DFT results

* MoSi$_2$ (space group #139), decohesion at a (001) layer of aluminum atoms substituting for silicon, C11b structure with 2.44 Al atoms per nm² (equivalently 1 per 4 2D primitive cells), neutral cell, separation between planes 1.33 Å apart, both cleavage faces terminated by Si: RPBE on rescaled r2SCAN geometries (remark: not checked against measurements) change in relaxed work of separation per Al atom (bulk-to-surface segregation energy, negative if embrittling) -0.14 eV, relative change in relaxed W$_{sep}$ vs. the pure crystal -1.3 %, relaxed work of separation W$_{sep}$ (both surfaces combined) 4.29 J m-2